Computed values

compound & symmetry & case & theory & remark & result \\
\hline
TiSnSSe3 & - & sheet & DFT-PBEsol & doubtful & workfunction 5.7 eV \\
Ta₃W₂Mo₃ & Imm2, orthorhombic & - & PET-MAD-S 1.6 (machine-learned potential) & - & Voigt–Reuss–Hill shear modulus 85.31 GPa; E_VRH 221.5 GPa; Voigt-Reuss-Hill Poisson ratio ν_VRH 0.298; longitudinal sound velocity v_l (polycrystalline) 4.446 km/s; transverse elastic wave velocity in the polycrystal 2.384 km/s; Debye temperature from elastic wave velocities 310.9 K \\
Ag₂Cu₃Al₅ & Cm, monoclinic & (100)-plane biaxial strain: -1.6% & DFT-r2SCAN & - & density of states N(E) averaged over approximately E_F ± 0.2 eV 0.219 states/eV per atom; ΔE vs. the undeformed cell 5.093 meV/atom; average of the two in-plane principal stresses (tension taken as positive) -3.473 GPa \\
MnNbGaC & P-6m2, hexagonal & - & DFT-r2SCAN & - & transverse elastic wave velocity in the polycrystal 3.789 km/s; Debye temperature from elastic wave velocities 526.9 K \\